DFT results

gas-phase reaction LiCl → Li + Cl by a collision-limit estimate on PBE0-D3(BJ) (remark: not checked against measurements) -> log10 k∞ (s⁻¹), upper bound, 200 °C -34.8, log10 k∞ (s⁻¹), upper bound, 300 °C -26.1, log10 k∞ (s⁻¹), upper bound, 400 °C -20.0
bare AlN(10-10), C atom (bonded to H and 2 C; one of 5 alike) of intact adsorbed aniline, coverage 1.08 per nm² by r2SCAN on r2SCAN+rVV10 geometries -> ground-state Bader charge of C 0.02 e, atoms-in-molecules (AIM) charge on C with the core vacancy present and its charge counted -1.24 e, adsorbate Bader electron gain in the core-hole state (overstates charge transfer) 0.21, max–min spread in initial-state C 1s chemical shifts among like atoms 0.26 eV
gas-phase reaction Al(dmap)Cl2 → AlHCl2 + CH3N(CH3)CH2C(CH3)O, dmap: 1-dimethylamino-2-propoxide by r2SCAN-D4//PBE0-D3(BJ) (remark: the same calculation in ωB97M-V missed its lab check on main-group barriers; the saddle lies below the separated products) -> ΔH‡(298 K), single step 231.6 kJ/mol
hydroxylated (101) face of α-cristobalite SiO2 with 4.9 OH nm⁻² present as single silanols, band of the symmetric C-H stretch of CH2 bonded to C and Si (one mode per cell) at the reacting site after the step O-H* + Si(nPr)Cl3 → O-Si(nPr)Cl2* + HCl, 1.6 nm² cell by rev-vdW-DF2 (remark: such values missed their lab check in r2SCAN+rVV10; the product may have lower forms) -> harmonic wavenumber 2919 cm-1
C (carbon) in No. 227, H diffusing interstitially, path: the lowest for long-range travel, charge +1 by DFT-HSE06 (remark: the same calculation in r2SCAN missed its lab check) -> lowest eigenvalue of the saddle-point elastic dipole tensor relative to the orientation-averaged ground state (positive for lattice expansion) -4.2 eV, middle eigenvalue of ΔP = P_saddle − ⟨P_ground state⟩, with ⟨ ⟩ the average over orientations (positive for lattice expansion) -2.2 eV, max. principal value of the migration dipole tensor, transition state minus orientational average of the ground state (> 0 for expansion) 0.0 eV
CaPd3O4 in No. 223, r2SCAN structure by r2SCAN + SOC (remark: it has a gap, or nearly one, in some functional, so may be no metal) -> vF (Fermi-surface average) 1.85 ×10⁵ m/s
CH3CHCH(ads) → CH2CHCH(ads) + H(ads) on Si-terminated PtSi(011) (axes b < a < c) by rev-vdW-DF2 (remark: this method missed its lab check) -> activation energy from the adsorbed reactant 0.83 eV
InGaZnO4 in P2/m, interstitial F next to interstitial F, Ga and Zn ordered in rows, charge -2, on the O site with 2 Ga at 1.90 Å and 2 Zn at 1.99 to 2.34 Å by DFT-r2SCAN -> Bader effective charge of an individual O atom at a distance of 1.5 Å from the defect center -1.29 e, partial charge q from Bader analysis of one Ga atom 2.1 Å away from the defect center, the lower in signed value of 2 types there 1.94 e, Ga QTAIM charge (single atom, 2.1 Å from the defect centre, higher-valued of 2 site types there) 2.01 e, Bader effective charge of an individual Zn atom at a distance of 2.1 Å from the defect center 1.38 e, Bader effective charge of an individual Zn atom at a distance of 2.2 Å from the defect center 1.35 e, Bader effective charge of an individual O atom at a distance of 2.9 Å from the defect center -1.28 e